Simulation summary

HSE run on orthorhombic La3AcAl4O12 (Cmmm, #65) finished: volume = 11.0 Å³ per atom
r2SCAN+U run on monoclinic CaVHSiO4 (C2/c, #15) finished: volume = 10.9 Å³ per atom